Simulation summary

TcPt3O6 [Cmmm, No. 65] by SOGGA => formation energy -0.55 eV/atom
Cu4SnPbS4Se2 [Cm, No. 8] by r2SCAN => formation energy -0.37 eV/atom
CeNiGe [P63/mmc] by PET-OMat-S (machine-learned potential) => formation energy -0.73 eV/atom
V2Si2O7 [Fd-3m] by rSCAN => formation energy -2.82 eV/atom
SrAu2Se2 [C2/c, No. 15] by PBEsol => formation energy -0.71 eV/atom
GaAl3P3Sb [R3m, No. 160] by HSE06 => formation energy -0.52 eV/atom
Pt3CuAl2 [P3m1, No. 156] by r2SCAN+rVV10 (remark: doubtful: it includes the strain energy of another functional's geometry) => formation energy -0.53 eV/atom
Ag3TaSeTe3 [R3m, No. 160] by LDA (remark: doubtful: it includes the strain energy of another functional's geometry) => formation energy -0.11 eV/atom
WMn2Zn [P4/mmm, No. 123] by HSE06 (remark: doubtful) => formation energy 0.24 eV/atom
RuNi5Cu2 [P-6m2, No. 187] by GAM (remark: doubtful: it includes the strain energy of another functional's geometry) => formation energy 0.15 eV/atom
MgScTa [I4mm, No. 107] by RPA@r2SCAN => formation energy 0.14 eV/atom
Mn2CoMg [F-43m] by HSE06 (remark: doubtful: it includes the strain energy of another functional's geometry) => formation energy 0.22 eV/atom
Sc6Zn5Si [Cmmm, No. 65] by N12 => formation energy -0.42 eV/atom
BaPd3Ge [Imma, No. 74] by PET-OMat-S (machine-learned potential) => formation energy -0.62 eV/atom
W4Ni [I4/m] by r2SCAN (remark: doubtful: it includes the strain energy of another functional's geometry) => formation energy 0.24 eV/atom
Sr2AgO2Cl [R-3m, No. 166] by r2SCAN => formation energy -2.31 eV/atom
TiFeN [P4/nmm] by SCAN (remark: doubtful: it includes the strain energy of another functional's geometry) => formation energy -1.25 eV/atom
PtNi2In [I-4m2, No. 119] by r2SCAN+rVV10 (remark: doubtful: it includes the strain energy of another functional's geometry) => formation energy -0.21 eV/atom
Hf2Zn3Si [Fmmm, No. 69] by HSE06 => formation energy -0.36 eV/atom
LaCuF4 [P4/mmm] by HSE06 => formation energy -3.20 eV/atom
Ti5Pt4Au [P4/mmm] by r2SCAN => formation energy -0.85 eV/atom
Li3AgI4 [Amm2, No. 38] by PET-OMat-S (machine-learned potential) => formation energy -1.10 eV/atom
Y4SiSe3 [I4/mmm, No. 139] by r2SCAN (remark: doubtful: it includes the strain energy of another functional's geometry) => formation energy -1.84 eV/atom
Hf6SiGe5 [C2, No. 5] by GAM => formation energy -0.66 eV/atom
NaLi3ZrSe2S2 [Cmm2, No. 35] by LDA => formation energy -1.29 eV/atom
SrYNaSe3 [Cmcm, No. 63] by PET-OMAD-S (machine-learned potential) => formation energy -1.64 eV/atom
Cs2CuAuCl6 [I4/mmm] by GAM => formation energy -1.12 eV/atom
La4Ru3Cu [Pmm2] by PET-OMat-S (machine-learned potential) => formation energy -0.15 eV/atom
InZrN2 [P4/mmm] by RPA@r2SCAN => formation energy -0.68 eV/atom
CsNaZn3O4 [Cm, No. 8] by r2SCAN => formation energy -1.57 eV/atom
MgAg2SiS2TeSe [Cc, No. 9] by PBEsol => formation energy -0.32 eV/atom
Zr4Ga3Al [Pmm2, No. 25] by optB86b-vdW (remark: doubtful: it includes the strain energy of another functional's geometry) => formation energy -0.60 eV/atom